DFT results

When Rb3BS3 in P21/c is calculated with r2SCAN+rVV10, the average self-force constant of Rb is 32 N/m, the average self-force constant of B is 278 N/m and the average self-force constant of S is 134 N/m. We ran r2SCAN on FeLa3SiS7 in P63 and found that its average self-force constant of La is 113 N/m, its average self-force constant of Fe is 35 N/m, its average self-force constant of Si is 305 N/m and its average self-force constant of S is 121 N/m.